Calculated properties

## excess fluorine atom in a-Ti₄₂Si₈N₅₀, ensemble average over cells, strongest binding site half occupied when equilibrated with ideal F₂ gas
r2SCAN results
remark: not checked against measurements; a most stable site has a host atom moved to another place, and a lower one may have been missed; a learned potential made the glass
log10 gas pressure (bar, 25 °C): -157.8
log10 gas pressure (bar, 100 °C): -124.4
log10 gas pressure (bar, 400 °C): -65.3

## monoclinic ZrO2 (space group P21/c), Fe on Zr's site, net spin 5 μB at charge +1 and 4 μB at charge 0
HISS results
remark: the spin is unsure; a lower electronic state was found; such values missed their lab check
relaxation energy in charge state +1, from the equilibrium geometry of charge state 0: 1.44 eV
Huang–Rhys factor for lattice relaxation after the charge-state change 0 → +1, evaluated in charge state +1: 38
effective vibrational quantum ħΩ at charge +1 along the generalized coordinate Q between charge states +1 and 0: 33 meV
relaxation energy in charge state 0, from the equilibrium geometry of charge state +1: 1.46 eV
Huang–Rhys factor for lattice relaxation after the charge-state change +1 → 0, evaluated in charge state 0: 38
effective vibrational quantum ħΩ at charge 0 along the generalized coordinate Q between charge states +1 and 0: 34 meV

## sulfur-doped SiGe (F-43m) with a dopant concentration of 3.7×10²⁰ atoms/cm³ (1.56% of the germanium replaced), periodically doped ordered alloy, neutral dopants in the -43m-symmetric configuration, cell held at the pristine r2SCAN size and shape, no spin-orbit interaction
TASK on r2SCAN geometries results
remark: not checked against measurements; another form is close in energy, and other methods may prefer it; its carriers are neither clearly free nor bound
CBM-referenced L-valley energy of the dopant-free host: 0.541 eV

## bixbyite indium sesquioxide, Nᵢ center, net spin moment: 0 μB for charge +3, 1 μB for charge +2
HSE06 results
remark: such values missed their lab check
relaxation energy in charge state +3, from the equilibrium geometry of charge state +2: 1.38 eV
Huang–Rhys factor for lattice relaxation after the charge-state change +2 → +3, evaluated in charge state +3: 46
effective vibrational quantum ħΩ at charge +3 along the generalized coordinate Q between charge states +3 and +2: 27 meV
effective vibrational quantum ħΩ at charge +2 along the generalized coordinate Q between charge states +3 and +2: 40 meV

## cobalt disilicide (space group Fm3̄m), randomly distributed C interstitials, 5.8 per 100 host sites, initial site from a DFT search
r2SCAN on PBEsol geometries results
remark: the interstitials may not be on their most stable site
density of states at the Fermi level: 0.26 states/(eV atom)

## gaseous WCl5(NHtBu)⁺, doublet, cation of: (tert-butylamido)pentachlorotungsten
ωB97X-D3(BJ) results
remark: the ion is at best metastable
maximum bond angle θ(Cl-W-N): 174 degrees

## β-Si₃N₄(0001) with NH₂ and NH coverages of 6.0 and 6.0 nm⁻², band of the N-H stretch of weakly hydrogen-bonded NH bonded to two Si (2 modes per cell) at the reacting site before the step Ru(chd)(CO)3 → Ru(chd)(CO)2* + CO (chd = 1,3-cyclohexadiene), cell area 1.5 nm²
PBEsol results
remark: such values missed their lab check in r2SCAN+rVV10
mean harmonic wavenumber weighted by IR intensity: 3161 cm-1

## (001)-oriented polar orthorhombic Hf₀.₅Zr₀.₅O₂ (space group Pca2_1) between short-circuited (111)-oriented copper electrodes, 8 cation planes thick, ordered alloy, fcc Cu strained to fit the film, abrupt single-domain model, polarization counted from cubic fluorite, polarized from bottom to top, with one O moved from the film's outermost layer into the electrode at the top interface, one per 79 Å², neutral cell
r2SCAN+rVV10 results
remark: not checked against measurements
defect-induced Bader electron gain of the bottom electrode's own atoms: 0.01
electrons transferred from defect to top-electrode atoms (Bader): -0.15
AIM charge of the moved O: -1.09 e
depth of the moved O beyond the electrode's interfacial metal plane: 0.52 Å

## thermal ALD of NiSi on Ni/Si-terminated NiSi(010) (axes b < a < c) from Ni(dmap)2, then Si2Cl6, then H2, doses: 10 Pa for 2 s then 100 Pa for 10 s then 100 Pa for 10 s, with 5 s purges, dmap: 1-dimethylamino-2-propoxide
a mean-field microkinetic model on optB88-vdW//rev-vdW-DF2 (worse than guessing on published processes) results
remark: this model missed its lab check; growth from the precursor alone may be false; the precursor already loosens a ligand as it lands; the model has no sink for the precursor's carbon, so any that stays limits growth; saturation is unsure, as dense layers rebuild the surface; no growth of NiSi, with solid SiO2 favoured; that may be false, as this functional puts deposition too far uphill
net growth per cycle (GPC) of Ni at 100 °C: 0.014 atoms/nm²
net growth per cycle (GPC) of Si at 100 °C: 0.00 atoms/nm²

## adatom-bearing Ni(111), reaction Ni* + PF3(g) → Ni(PF3)* at the added Ni atom (originally bonded to 3 Ni), 1.30 nm² surface cell
r2SCAN+rVV10 results
remark: not checked against measurements; a state may be metastable
reaction energy of the ligand uptake step: -1.66 eV

## gaseous ZrCl4, name: zirconium tetrachloride
binary-encounter-Bethe (BEB) theory on G0W0 levels//ωB97X-D3(BJ) results
remark: not checked against measurements
electron-impact total ionization cross section (TICS) at 15 eV: 2.07 Å²
electron-impact total ionization cross section (TICS) at 20 eV: 6.54 Å²
electron-impact total ionization cross section (TICS) at 30 eV: 12.2 Å²
electron-impact total ionization cross section (TICS) at 50 eV: 16.5 Å²
electron-impact total ionization cross section (TICS) at 70 eV: 17.3 Å²
electron-impact total ionization cross section (TICS) at 100 eV: 16.6 Å²

## amorphous InGaZnO₄ with 6.9 OH/nm², reaction O-H* + Ta(NMe2)5 → O-Ta(NMe2)4* + HNMe2 (first ligand exchange), 1.16 nm² surface cell
HSE06-D3(BJ)//r2SCAN+rVV10 results
remark: not checked against measurements; one patch of a glass that a learned potential made; other bonds change too
reaction energy from separated reactants to separated products: -2.54 eV
energy change from separated reactants to products still adsorbed on the surface: -3.05 eV
energy of desorption of the gaseous product: 0.50 eV

## gallia (space group R3̄c), corundum phase, relaxed shear deformation on the (0001) plane in the [1̄100] direction
r2SCAN results
true shear stress τ at γ = 1.4%: 1.21 GPa
true shear stress τ at γ = 3.5%: 2.98 GPa
true shear stress τ at γ = 7%: 5.87 GPa
true shear stress τ at γ = 10.5%: 8.49 GPa
true shear stress τ at γ = 14%: 10.7 GPa

## hydroxylated monoclinic HfO₂(1̄11) surface (2.3 terminal OH/nm², 2.3 bridging OH/nm²), B atom (bonded to 3 H, and to O of the surface) of intact adsorbed BH3, surface coverage 0.76 nm⁻²
r2SCAN+rVV10 results
minimum B–H bond length: 1.20 Å
B-H bond length (max): 1.26 Å
B(adsorbate)-O(surface) bond distance: 1.50 Å
height relative to the topmost heavy atom of the surface before adsorption: 0.3 Å

## rutile titanium(IV) oxide, Ga_Ti–Ga_Ti center, charge -1, spin 1/2, about C2 symmetry, nucleus: O with 3 Ti at 1.94 to 2.00 Å, 2.74 Å from the atom with the most spin, mean of 4 alike
HSE06 results
remark: this charge is never the stable one
p-orbital spin population in the atom's PAW sphere: 0.016 electrons

## wurtzite aluminium nitride (space group P6₃mc), Sb_N center, net spin moment: 2 μB for charge +2, 1 μB for charge +1
r2SCAN results
remark: the spin is unsure
ΔQ (+2/+1): 1.27 amu^½ Å
peak atomic displacement for the +2/+1 charge-state pair: 0.08 Å